Relaxed structures from a DFT study of these cases:
- the reaction Zr* + F* + CH3OH(g) → Zr(OCH3)* + HF(g) at a top Zr atom (originally bonded to 6 F) on amorphous ZrF4
- the reaction Zr(OCH3)* + 3 F* → Zr vacancy + ZrF3(OCH3)(g) at a top Zr atom (originally bonded to 6 F) on amorphous ZrF4
- the reaction Zr* + 4 F* → Zr vacancy + ZrF4(g) at a top Zr atom (originally bonded to 6 F) on amorphous ZrF4
- the reaction Zr* + 4 F* + CH3OH(g) → Zr vacancy + ZrF3(OCH3)(g) + HF(g) at a top Zr atom (originally bonded to 6 F) on amorphous ZrF4
- the reaction Zr* + F* + Si(CH3)3(OCH3)(g) → Zr(OCH3)* + SiF(CH3)3(g) at a top Zr atom (originally bonded to 6 F) on amorphous ZrF4
- the reaction Zr* + 4 F* + Si(CH3)3(OCH3)(g) → Zr vacancy + ZrF3(OCH3)(g) + SiF(CH3)3(g) at a top Zr atom (originally bonded to 6 F) on amorphous ZrF4
- a top Zr atom (originally bonded to 6 F) carrying 1 OCH3 (the surface has 1 F fewer) on amorphous ZrF4

They can include metastable forms and reference structures, such as a clean host or a free molecule. Learned potentials proposed many of the starting structures, and made any amorphous part.

A slab (CF83H3OZr21), relaxed in r2SCAN+rVV10 with the first 29 atoms held:
109
Lattice="11.8 0 0 0 11.8 0 0 0 32.5" pbc="T T F"
F 5.17 3.667 6
F 0.532 4.225 6.299
F 5.885 0.834 6.603
F 3.021 1.759 6.646
F 0.841 9.251 6.901
F 9.832 0.775 7.142
Zr 4.769 2.257 7.186
F 8.232 7.753 7.41
F 10.081 3.403 7.685
F 5.358 6.38 7.696
F 0.776 6.566 7.722
Zr 11.765 4.638 8.037
F 10.121 5.927 7.964
F 6.467 2.883 8.49
F 3.026 7.664 8.563
Zr 1.106 8.451 8.568
F 0.235 2.608 8.72
F 3.941 3.478 8.74
F 10.767 8.273 8.673
F 2.725 10.107 8.707
Zr 10.246 1.605 8.767
F 4.37 0.72 8.857
F 1.751 4.505 8.991
F 11.655 0.06 9.06
Zr 8.93 7.241 9.077
F 4.989 9.115 9.229
Zr 4.928 7.051 9.395
F 8.822 0.213 9.552
F 8.221 5.291 9.582
F 6.933 7.457 9.733
F 8.897 2.819 9.782
F 8.556 9.286 9.776
Zr 4.128 10.893 9.965
F 11.126 4.886 10.102
F 5.767 5.199 10.096
F 3.422 5.91 10.121
F 0.644 9.708 10.079
F 6.31 10.946 10.055
F 0.78 7.116 10.243
Zr 7.02 3.526 10.331
Zr 3.119 3.914 10.604
F 2.257 11.649 10.565
F 2.15 2.294 10.692
F 10.878 1.412 10.859
F 5.012 3.031 10.915
F 9.984 7.082 10.892
F 7.04 1.68 11.026
Zr 8.117 10.825 11.077
Zr 0.3 11.56 11.115
F 10.279 10.605 11.162
F 3.549 9.511 11.376
F 1.428 4.781 11.463
F 4.97 7.465 11.495
F 4.488 0.239 11.632
Zr 11.638 6.088 11.777
F 7.722 4.13 12.111
F 2.427 7.271 12.26
F 8.293 9.236 12.348
F 8.882 0.396 12.367
F 3.889 4.672 12.392
F 0.763 10.164 12.507
F 6.589 11.036 12.516
F 10.065 5.104 12.614
F 0.822 0.95 12.661
F 11.618 7.85 12.817
F 8.065 6.698 13.054
Zr 3.889 8.212 13.123
F 2.304 3.108 13.499
F 0.561 5.516 13.58
F 4.385 10.182 13.635
Zr 5.237 0.354 13.711
F 5.004 2.429 13.688
F 5.987 8.31 13.652
F 3.201 0.648 13.92
F 9.09 2.735 13.902
F 6.173 4.771 13.925
F 10.553 10.881 13.934
Zr 8.285 4.796 14.11
F 7.135 1.108 14.164
F 4.144 6.537 14.188
F 2.247 8.816 14.285
Zr 7.922 8.394 14.378
Zr 9.196 0.676 14.476
Zr 4.074 4.199 14.488
Zr 0.17 9.376 14.466
F 9.949 8.471 14.575
F 8.201 10.563 14.554
F 11.133 1.358 14.683
Zr 1.499 1.543 14.748
F 1.187 11.188 14.746
F 10.192 5.129 15.156
F 0.543 3.357 15.385
F 2.403 5.19 15.369
F 8.073 6.534 15.351
F 0.412 7.405 15.388
F 5.249 11.732 15.533
F 3.237 2.648 15.592
F 7.832 3.95 15.729
Zr 0.364 5.368 15.689
F 7.112 8.781 16.032
F 4.895 4.581 16.131
F 8.964 0.769 16.326
F 11.553 9.739 16.265
F 1.44 1.144 16.582
O 0.287 5.388 17.556
C 0.278 5.382 18.966
H 11.429 4.578 19.315
H 1.291 5.22 19.333
H 11.704 6.339 19.33

A slab (CF83H3OZr21), relaxed in r2SCAN+rVV10 with the first 29 atoms held:
109
Lattice="11.8 0 0 0 11.8 0 0 0 32.5" pbc="T T F"
F 5.17 3.667 6
F 0.532 4.225 6.299
F 5.885 0.834 6.603
F 3.021 1.759 6.646
F 0.841 9.251 6.901
F 9.832 0.775 7.142
Zr 4.769 2.257 7.186
F 8.232 7.753 7.41
F 10.081 3.403 7.685
F 5.358 6.38 7.696
F 0.776 6.566 7.722
Zr 11.765 4.638 8.037
F 10.121 5.927 7.964
F 6.467 2.883 8.49
F 3.026 7.664 8.563
Zr 1.106 8.451 8.568
F 0.235 2.608 8.72
F 3.941 3.478 8.74
F 10.767 8.273 8.673
F 2.725 10.107 8.707
Zr 10.246 1.605 8.767
F 4.37 0.72 8.857
F 1.751 4.505 8.991
F 11.655 0.06 9.06
Zr 8.93 7.241 9.077
F 4.989 9.115 9.229
Zr 4.928 7.051 9.395
F 8.822 0.213 9.552
F 8.221 5.291 9.582
F 6.933 7.457 9.733
F 8.897 2.819 9.782
F 8.555 9.286 9.776
Zr 4.128 10.893 9.965
F 11.126 4.886 10.102
F 5.767 5.199 10.097
F 3.422 5.911 10.122
F 0.644 9.708 10.079
F 6.31 10.947 10.055
F 0.779 7.116 10.243
Zr 7.021 3.526 10.331
Zr 3.12 3.914 10.605
F 2.256 11.649 10.565
F 2.151 2.294 10.696
F 10.878 1.412 10.859
F 5.013 3.031 10.915
F 9.984 7.083 10.891
F 7.041 1.679 11.024
Zr 8.116 10.825 11.077
Zr 0.299 11.56 11.115
F 10.279 10.604 11.163
F 3.548 9.511 11.376
F 1.428 4.781 11.463
F 4.971 7.466 11.496
F 4.487 0.239 11.633
Zr 11.637 6.088 11.776
F 7.719 4.13 12.112
F 2.427 7.271 12.259
F 8.29 9.236 12.348
F 8.881 0.396 12.367
F 3.886 4.668 12.394
F 0.762 10.163 12.508
F 6.588 11.037 12.517
F 10.064 5.104 12.609
F 0.822 0.949 12.661
F 11.619 7.849 12.817
F 8.062 6.697 13.055
Zr 3.889 8.212 13.123
F 2.3 3.109 13.506
F 0.559 5.515 13.58
F 4.385 10.181 13.635
Zr 5.236 0.354 13.711
F 5.002 2.429 13.689
F 5.985 8.309 13.655
F 3.199 0.649 13.921
F 9.089 2.734 13.901
F 6.172 4.771 13.928
F 10.553 10.881 13.934
Zr 8.284 4.796 14.11
F 7.133 1.108 14.165
F 4.14 6.535 14.187
F 2.247 8.815 14.285
Zr 7.921 8.394 14.379
Zr 9.194 0.676 14.476
Zr 4.072 4.199 14.492
Zr 0.17 9.376 14.465
F 9.949 8.471 14.572
F 8.2 10.564 14.555
F 11.134 1.357 14.684
F 1.186 11.186 14.747
Zr 1.497 1.542 14.751
F 10.192 5.127 15.146
F 0.543 3.355 15.392
F 2.4 5.189 15.378
F 8.078 6.535 15.353
F 0.413 7.404 15.387
F 5.248 11.732 15.533
F 3.239 2.647 15.596
F 7.834 3.951 15.731
Zr 0.361 5.366 15.688
F 7.111 8.78 16.033
F 4.894 4.584 16.133
F 8.962 0.775 16.326
F 11.552 9.738 16.264
F 1.444 1.142 16.586
O 0.226 5.394 17.551
C 0.089 5.42 18.954
H 10.964 4.915 19.233
H 0.059 6.455 19.295
H 0.937 4.907 19.407

A slab (CF83H3OZr21), relaxed in r2SCAN+rVV10 with the first 29 atoms held:
109
Lattice="11.8 0 0 0 11.8 0 0 0 32.5" pbc="T T F"
F 5.17 3.667 6
F 0.532 4.225 6.299
F 5.885 0.834 6.603
F 3.021 1.759 6.646
F 0.841 9.251 6.901
F 9.832 0.775 7.142
Zr 4.769 2.257 7.186
F 8.232 7.753 7.41
F 10.081 3.403 7.685
F 5.358 6.38 7.696
F 0.776 6.566 7.722
Zr 11.765 4.638 8.037
F 10.121 5.927 7.964
F 6.467 2.883 8.49
F 3.026 7.664 8.563
Zr 1.106 8.451 8.568
F 0.235 2.608 8.72
F 3.941 3.478 8.74
F 10.767 8.273 8.673
F 2.725 10.107 8.707
Zr 10.246 1.605 8.767
F 4.37 0.72 8.857
F 1.751 4.505 8.991
F 11.655 0.06 9.06
Zr 8.93 7.241 9.077
F 4.989 9.115 9.229
Zr 4.928 7.051 9.395
F 8.822 0.213 9.552
F 8.221 5.291 9.582
F 6.932 7.463 9.715
F 8.893 2.822 9.782
F 8.556 9.284 9.755
Zr 4.125 10.9 9.958
F 6.303 10.952 10.032
F 11.115 4.895 10.083
F 5.796 5.225 10.102
F 0.647 9.688 10.089
F 3.449 5.9 10.197
F 0.823 7.097 10.224
Zr 7.029 3.539 10.323
Zr 3.082 3.897 10.594
F 2.245 11.636 10.583
F 2.131 2.277 10.793
F 10.867 1.403 10.854
F 5.005 3.115 10.943
F 9.97 7.069 10.889
F 7.006 1.697 11.014
Zr 8.102 10.816 11.073
F 10.27 10.583 11.16
Zr 0.282 11.539 11.157
F 1.39 4.761 11.448
F 3.574 9.533 11.393
F 5.007 7.495 11.484
F 4.496 0.294 11.584
Zr 11.65 6.116 11.747
F 7.759 4.071 12.129
F 2.503 7.287 12.278
F 8.261 9.205 12.307
F 8.862 0.36 12.378
F 0.799 10.143 12.532
F 6.565 11.062 12.494
F 3.59 4.379 12.564
F 10.105 5.076 12.606
F 0.694 0.9 12.738
F 11.625 7.895 12.691
F 8.039 6.641 13.011
Zr 3.937 8.289 13.118
F 0.595 5.67 13.555
F 6.01 8.398 13.625
F 4.374 10.281 13.633
Zr 5.204 0.452 13.668
F 3.139 0.86 13.724
F 5.18 2.546 13.705
F 9.197 2.597 13.86
F 6.29 4.899 13.928
F 10.56 10.872 13.911
F 0.956 3.27 13.994
Zr 8.46 4.716 14.071
F 4.313 6.54 14.122
F 7.147 1.016 14.204
Zr 7.971 8.308 14.332
F 2.353 8.814 14.316
Zr 9.212 0.569 14.505
F 9.978 8.435 14.457
Zr 0.209 9.258 14.5
Zr 4.38 4.386 14.573
F 8.197 10.442 14.562
F 1.204 11.124 14.79
Zr 1.445 1.444 14.904
F 11.134 1.238 15.016
F 10.342 4.761 15.097
F 3.181 2.854 15.152
F 2.57 5.254 15.268
F 8.392 6.42 15.284
F 0.449 7.396 15.276
F 5.048 0.146 15.504
Zr 0.557 4.894 15.507
F 7.839 3.815 15.606
F 7.139 8.523 16.003
F 11.432 9.741 16.227
F 8.874 0.645 16.342
O 0.708 3.043 16.349
F 5.058 4.564 16.306
F 2.165 0.864 16.547
F 0.376 5.574 17.256
H 11.498 1.827 17.68
C 0.393 2.667 17.706
H 1.308 2.37 18.214
H 11.734 3.51 18.217

A slab (CF83H3OZr21), relaxed in r2SCAN+rVV10 with the first 29 atoms held:
109
Lattice="11.8 0 0 0 11.8 0 0 0 32.5" pbc="T T F"
F 5.17 3.667 6
F 0.532 4.225 6.299
F 5.885 0.834 6.603
F 3.021 1.759 6.646
F 0.841 9.251 6.901
F 9.832 0.775 7.142
Zr 4.769 2.257 7.186
F 8.232 7.753 7.41
F 10.081 3.403 7.685
F 5.358 6.38 7.696
F 0.776 6.566 7.722
Zr 11.765 4.638 8.037
F 10.121 5.927 7.964
F 6.467 2.883 8.49
F 3.026 7.664 8.563
Zr 1.106 8.451 8.568
F 0.235 2.608 8.72
F 3.941 3.478 8.74
F 10.767 8.273 8.673
F 2.725 10.107 8.707
Zr 10.246 1.605 8.767
F 4.37 0.72 8.857
F 1.751 4.505 8.991
F 11.655 0.06 9.06
Zr 8.93 7.241 9.077
F 4.989 9.115 9.229
Zr 4.928 7.051 9.395
F 8.822 0.213 9.552
F 8.221 5.291 9.582
F 6.933 7.457 9.734
F 8.897 2.819 9.782
F 8.556 9.286 9.775
Zr 4.128 10.893 9.965
F 11.125 4.885 10.102
F 5.767 5.2 10.097
F 3.422 5.911 10.123
F 0.644 9.707 10.079
F 6.309 10.947 10.054
F 0.779 7.115 10.242
Zr 7.021 3.527 10.331
Zr 3.12 3.914 10.605
F 2.256 11.649 10.565
F 2.151 2.294 10.697
F 10.878 1.412 10.859
F 5.012 3.032 10.915
F 9.984 7.082 10.891
F 7.04 1.68 11.024
Zr 8.116 10.825 11.076
Zr 0.299 11.56 11.116
F 10.279 10.604 11.163
F 3.548 9.511 11.376
F 1.427 4.78 11.464
F 4.971 7.466 11.496
F 4.486 0.239 11.633
Zr 11.637 6.087 11.776
F 7.72 4.13 12.112
F 2.427 7.27 12.259
F 8.29 9.235 12.346
F 8.881 0.396 12.365
F 3.883 4.665 12.396
F 0.761 10.162 12.509
F 6.588 11.037 12.515
F 10.063 5.105 12.611
F 0.822 0.948 12.662
F 11.618 7.848 12.815
F 8.062 6.697 13.055
Zr 3.889 8.212 13.123
F 2.293 3.108 13.512
F 0.558 5.513 13.581
F 4.386 10.182 13.635
Zr 5.237 0.354 13.711
F 5.001 2.429 13.689
F 5.986 8.31 13.653
F 3.199 0.648 13.924
F 9.09 2.734 13.901
F 6.172 4.771 13.927
F 10.553 10.883 13.935
Zr 8.284 4.796 14.111
F 7.134 1.109 14.163
F 4.141 6.537 14.188
F 2.248 8.816 14.284
Zr 7.921 8.395 14.377
Zr 9.195 0.677 14.474
Zr 4.072 4.198 14.494
Zr 0.169 9.375 14.465
F 9.949 8.472 14.57
F 8.2 10.562 14.55
F 11.135 1.36 14.685
F 1.186 11.186 14.748
Zr 1.498 1.54 14.756
F 10.192 5.125 15.149
F 0.545 3.353 15.408
F 2.401 5.19 15.375
F 8.079 6.535 15.353
F 0.414 7.404 15.383
F 5.251 11.732 15.533
F 3.241 2.647 15.599
F 7.834 3.95 15.73
Zr 0.361 5.366 15.688
F 7.111 8.78 16.032
F 4.896 4.587 16.133
F 8.962 0.765 16.324
F 11.552 9.736 16.265
F 1.447 1.138 16.59
O 0.242 5.418 17.553
C 0.142 5.501 18.957
H 10.895 5.409 19.247
H 0.532 6.463 19.291
H 0.719 4.693 19.406
